DFT results

Task: estimate the HSE06 result for SrLaAlO4 in I4mm.
Answer: calculated band-gap energy 4.56 eV